First-principles data

Mo_i in amorphous ZnSnO₃, q = +5 e, averaged over the simulation cells by PBEsol on r2SCAN geometries (remark: not checked against measurements; a learned potential made the glass; charge or spin leaves the guest in some cells; a saddle is unconfirmed; a lower path may be missing) → barrier to diffuse 10 Å from its lowest-energy site 7.08 eV
an extra Ti atom in amorphous HfSiO4, charge 0, mean over cells by r2SCAN+rVV10 on r2SCAN geometries (remark: not checked against measurements; a learned potential made the glass; charge or spin leaves the guest in some cells) → barrier to diffuse 10 Å from its lowest-energy site 2.09 eV
interstitial Sr in PSG, P/Si = 0.125, q = +2 e, averaged over the simulation cells by r2SCAN+rVV10 on r2SCAN geometries (remark: not checked against measurements; the glass is a bond-switching model) → barrier to diffuse 10 Å from its lowest-energy site 1.97 eV
La_i in amorphous SrTiO₃, q = +3 e, averaged over the simulation cells by DFT-r2SCAN (remark: not checked against measurements; a learned potential made the glass; a lower path may be missing) → barrier to diffuse 10 Å from its lowest-energy site 4.50 eV